compound & symmetry & functional & result \\
\hline
Ca1 Hg1 Sn1 & P6$_3$/mmc & r2SCAN meta-GGA & mean Bader effective charge Q$_B$ of Ca 1.43 e; mean Bader effective charge Q$_B$ of Hg -0.79 e; mean Bader effective charge Q$_B$ of Sn -0.64 e \\
O7 V3 & I4/mmm & r²SCAN+U & mean Bader effective charge Q$_B$ of V 2.32 e; mean Bader effective charge Q$_B$ of O -0.99 e \\
C$_{14}$H$_{13}$N$_4$O$_6$V & P$\bar{1}$ & r²SCAN+rVV10 & mean Bader effective charge Q$_B$ of V 2.23 e; mean Bader effective charge Q$_B$ of C 0.33 e; mean Bader effective charge Q$_B$ of O -0.87 e; mean Bader effective charge Q$_B$ of N -0.69 e; mean Bader effective charge Q$_B$ of H 0.09 e \\
TiMnSn & P63/mmc & r2SCAN meta-GGA & mean Bader effective charge Q$_B$ of Ti 1.01 e; mean Bader effective charge Q$_B$ of Mn -0.01 e; mean Bader effective charge Q$_B$ of Sn -1.01 e \\
Cr2 Mo2 Ti1 & Cmcm & r2SCAN meta-GGA & mean Bader effective charge Q$_B$ of Ti 1.14 e; mean Bader effective charge Q$_B$ of Mo -0.43 e; mean Bader effective charge Q$_B$ of Cr -0.14 e \\
ScPdSn2 & I4/mmm & r2SCAN meta-GGA & mean Bader effective charge Q$_B$ of Sc 1.52 e; mean Bader effective charge Q$_B$ of Pd -0.90 e; mean Bader effective charge Q$_B$ of Sn -0.31 e \\
MgAg14Ge & Amm2 & r2SCAN meta-GGA & mean Bader effective charge Q$_B$ of Mg 1.58 e; mean Bader effective charge Q$_B$ of Ag -0.09 e; mean Bader effective charge Q$_B$ of Ge -0.32 e \\
Fe5 O24 P6 Sn1 & R3 & r²SCAN+U & mean Bader effective charge Q$_B$ of Fe 1.96 e; mean Bader effective charge Q$_B$ of Sn 2.75 e; mean Bader effective charge Q$_B$ of P 3.90 e; mean Bader effective charge Q$_B$ of O -1.50 e \\